Compound  Space group  Functional  Remark  ω<sub>max</sub>(Γ) [cm⁻¹]
tetragonal Hf<sub>2</sub>Pt<sub>2</sub>InBi  No. 122  r2SCAN  without LO-TO splitting  182
trilayer nickelate La<sub>4</sub>Ni<sub>3</sub>O<sub>8</sub>  -  r²SCAN+U  without LO-TO splitting  514
monoclinic SnH<sub>5</sub>C<sub>2</sub>PO<sub>3</sub>  No. 9  r²SCAN+rVV10  without LO-TO splitting  3101
cubic TmHg  No. 221  r2SCAN  without LO-TO splitting  82